Calculated properties

## Sc3RuAl3Sn2 (P-62m)
SevenNet-l3i5 (machine-learned potential) results
enthalpy of formation: -0.63 eV per atom

## MnAgIn2Se4 (I-42m)
MACE-MPA-0 (machine-learned potential) results
enthalpy of formation: -0.43 eV per atom

## Ba4SnGeP4 (P21)
rMS-RPBEl results
remark: doubtful: it includes the strain energy of another functional's geometry
enthalpy of formation: -0.89 eV per atom

## TaTi3Mo5 (Cm)
PET-OMat-S (machine-learned potential) results
enthalpy of formation: -0.10 eV per atom

## Ta2Nb3Ru (Cmmm)
PBEsol results
enthalpy of formation: -0.15 eV per atom

## scandium sesquitelluride (Sc2Te3) (R-3c)
SCAN results
remark: doubtful: it includes the strain energy of another functional's geometry
enthalpy of formation: -1.34 eV per atom

## NbSn2S4Se2 (C2/m)
r2SCAN results
remark: doubtful: it includes the strain energy of another functional's geometry
enthalpy of formation: -0.63 eV per atom

## MgSc2Ni (P4/mmm)
PET-OMat-S (machine-learned potential) results
enthalpy of formation: -0.28 eV per atom

## Cd2HgSSe2 (I-4m2)
LDA results
remark: doubtful: it includes the strain energy of another functional's geometry
enthalpy of formation: -0.45 eV per atom

## NaRhS2 (P-3m1)
SevenNet-l3i5 (machine-learned potential) results
enthalpy of formation: -0.73 eV per atom

## ScPtAgZn (F-43m)
PBEsol results
enthalpy of formation: -0.61 eV per atom

## Ga3Bi (P63/mmc)
PBEsol results
enthalpy of formation: 0.05 eV per atom

## Mg2PdSn2 (I41/amd)
r2SCAN+rVV10 results
remark: doubtful: it includes the strain energy of another functional's geometry
enthalpy of formation: -0.40 eV per atom

## ScPtIn2 (I4/mmm)
r2SCAN results
enthalpy of formation: -0.70 eV per atom

## BaCa2La3Ge3Sn3 (C2)
AM05 results
remark: doubtful: it includes the strain energy of another functional's geometry
enthalpy of formation: -0.70 eV per atom

## Pt7Cu5 (P4mm)
PBEsol results
enthalpy of formation: -0.09 eV per atom